{"compound": "Na2B2Se7", "space_group": "P-1, no. 2", "system": "potassium on the sodium site, 1 in every 8 substituted", "method": "r²SCAN+D3(BJ)-ATM", "remark": "doubtful: the cell isn't fully relaxed", "theoretical widest gap near the Fermi level [eV]": 1.845, "theoretical gap between filled and empty levels [eV]": 1.845}
{"compound": "cotunnite HfO2", "space_group": "Pnma, no. 62", "system": "palladium on the hafnium site, 1 in every 8 substituted", "method": "hybrid DFT (HSE06)", "theoretical widest gap near the Fermi level [eV]": 3.462, "theoretical gap between filled and empty levels [eV]": 3.462, "expt.": "undoped HfO2 (monoclinic, P21/c): band gap = 5.7 eV"}
{"compound": "SrCaTi2N4", "space_group": "P4mm, no. 99", "system": "sulfur on the nitrogen site (site 3 of 3), 1 in every 16 substituted", "method": "AM05", "theoretical widest gap near the Fermi level [eV]": 0.956, "theoretical gap between filled and empty levels [eV]": 0.000}
{"compound": "M-type LuTaO4", "space_group": "C2/c", "system": "Re substituting for Lu, 1 in 4", "method": "HISS", "theoretical widest gap near the Fermi level [eV]": 2.570, "theoretical gap between filled and empty levels [eV]": 2.288, "net spin moment of the cell [μB]": 2, "largest spin moment on one atom [μB]": 1.244}